DFT results

vdW-DF predicts that MoIr4Cu3Al4 intermetallic [#5] has a DOS within ~0.4 eV of E_F of 0.492 states/eV per atom.
LDA predicts that Rh substituting for Ta in theta-TaN [P-6m2] (1 in 18) has a DOS within ~0.4 eV of E_F of 0.118 states/eV per atom.
r2SCAN gives Zr2AgS4 (zirconium silver sulfide) [#141] a DOS within ~0.4 eV of E_F of 0.392 states/eV per atom.
r2SCAN gives Zr-site Nb (15-fold site) in Zr3IrN (zirconium iridium nitride) [#63] (1 in 18) a DOS within ~0.4 eV of E_F of 0.538 states/eV per atom.
HSE06 gives Sb substituting for Si in Co2AlSi2 [P-3m1] (1 in 18) a DOS within ~0.4 eV of E_F of 0.221 states/eV per atom.
r2SCAN gives Ba substituting for Sr in SrMgInAl2 [Imm2] (1 in 9) a DOS within ~0.4 eV of E_F of 0.273 states/eV per atom.
HSE06 predicts that neutral H at an interstitial site in Pt5Al intermetallic [#189] (36-atom cell) has a DOS within ~0.4 eV of E_F of 0.645 states/eV per atom.
AM05 gives In substituting for Ga (site 1 of 3) in La2Au3ZnGa4 [P-4m2] (1 in 16) a DOS within ~0.4 eV of E_F of 0.476 states/eV per atom.